Simulation summary

Hf12Ti5N18 in P-3m1, (0001) surface
functional: r2SCAN
E<sub>surf</sub>: 0.29 J/m2

chalcopyrite InGaP2 in I-42d
functional: HSE06+D3
average volume per atom: 22.1 A^3/atom

epsilon-iron monosilicide(201) slab in P2<sub>1</sub>3
functional: r2SCAN
work function: 4.77 eV

Y2Al2Si2As in R-3m, (01-15) surface
functional: r²SCAN+rVV10
work function: 3.47 eV

Ti<sub>4</sub>Pt<sub>2</sub>C<sub>3</sub> in P4/mmm
functional: r2SCAN
formation energy per atom: -0.92 eV/atom

Cs<sub>5</sub>Na<sub>4</sub>Te<sub>4</sub> in I4/mmm
functional: r²SCAN+rVV10
average surface energy of the equilibrium crystal shape: 0.21 J/m2
percentage of total facet area from the dominant form in the equilibrium morphology: 52 %
flatness of the equilibrium crystal shape: 2.61
elongation of the Wulff shape: 1
Wulff shape sphericity Ψ: 0.80
formation energy at a particle size of 5 nm: -1.043 eV/atom

Zn<sub>2</sub>AsI in Pna2<sub>1</sub>
functional: r²SCAN+rVV10
shear modulus G: 18 GPa
modulus of elasticity in tension: 48 GPa

V15OsB16 in Pmm2
functional: r2SCAN
shear modulus G: 242 GPa
modulus of elasticity in tension: 570 GPa

WIr<sub>8</sub>Tl in Cmmm
functional: r2SCAN
average volume per atom: 16.4 A^3/atom

CsZr<sub>2</sub>AlSiTe<sub>2</sub> in I-4m2
functional: r²SCAN+rVV10
crystal density: 5.78 g/cc
formation energy with respect to competing phases: 142 meV per atom
cohesive energy of the solid: 4.65 eV/atom
DOS(E<sub>F</sub>): 0.32 per eV per atom

La<sub>4</sub>Ru<sub>12</sub>Rh<sub>3</sub>As<sub>49</sub> in R-3
functional: r2SCAN
average volume per atom: 18.6 A^3/atom

LiSiSe<sub>2</sub> in P2/c
functional: r²SCAN+rVV10
crystal density: 3.64 g/cc
formation energy with respect to competing phases: 13 meV per atom
cohesive energy of the solid: 3.80 eV/atom